## homogeneous gas reaction in which CrO2Cl2 and SiH(CH3)3 swap ligands to yield CrH(O)2Cl and SiCl(CH3)3
ωB97X-D3(BJ) results
Cr-Cl distance (reacting bond in the first reactant): 2.11 Å
Cr-Cl Mayer bond order (reacting bond in the first reactant): 1.05
Hirshfeld charge on the Cr in the first reactant: 0.70 e
Si-H distance (reacting bond in the second reactant): 1.49 Å
Si-H Mayer bond order (reacting bond in the second reactant): 0.94
Hirshfeld charge on the Si in the second reactant: 0.36 e

## gas-phase CrO2Cl2 + AlI3 ligand-exchange product complex before dissociation into CrO2ClI and AlClI2, multiplicity: singlet
ωB97X-D3(BJ) results
Cr-Cl distance (bond that the reaction breaks): 4.70 Å
Cr-Cl Mayer bond order (bond that the reaction breaks): 0.00
Al-I distance (bond that the reaction breaks): 4.41 Å
Al-I Mayer bond order (bond that the reaction breaks): 0.00
Cr-I distance (bond that the reaction forms): 2.40 Å
Cr-I Mayer bond order (bond that the reaction forms): 1.34